First-principles data

Formula & Symmetry & Functional & Result \\
\hline
AlIrMo$_{6}$ & P4/mmm & PET-MAD-S 1.6 (machine-learned potential) & lowest q = 0 optical phonon frequency ν$_{opt}$ (minus sign if imaginary) 101.2 cm-1 \\
Ti$_{2}$RuHfN$_{2}$ & Pm & GGA-PBEsol & mean density of states in a window of roughly ±0.2 eV centred on E$_{F}$ 0.533 states/eV per atom; G$_{VRH}$ 104.0 GPa; Young's modulus (Voigt–Reuss–Hill average) 270.1 GPa; free-carrier plasma energy averaged over all directions 3.237 eV; ρ × λ (directional average) 14.87 10⁻¹⁶ Ω m²; Hill-averaged Poisson ratio 0.298 \\